- BeTe(110) contacted by Mg: DFT-r2SCAN interface energy -0.20 J/m²
- AlGaSb₂(110) contacted by ErSi: DFT-r2SCAN interface energy 0.29 J/m²
- SiGe(110) contacted by Er₂Pt: DFT-r2SCAN interface energy -0.29 J/m²
- V3Pd on Ge(110): DFT-r2SCAN interface energy 0.42 J/m²
- AlGaN₂(101̄0) contacted by Pd₂B: DFT-r2SCAN interface energy 1.21 J/m²
- Pt on SiGe(110): DFT-r2SCAN interface energy -3.43 J/m²
- TiCo2Ga on β-Ga2O3(001): DFT-r2SCAN interface energy 0.63 J/m²
- F-terminated diamond(100) contacted by WSi₂: DFT-r2SCAN interface energy -1.51 J/m²
- LaB6 on 4H-SiC(0001): DFT-r2SCAN interface energy 2.89 J/m²
- BeTe(001) contacted by NiGe: DFT-r2SCAN interface energy 1.20 J/m²
- Hf on SiGe(110): DFT-r2SCAN interface energy -0.63 J/m²
- Nb5Sb4 on β-Ga2O3(001): DFT-r2SCAN interface energy 0.80 J/m²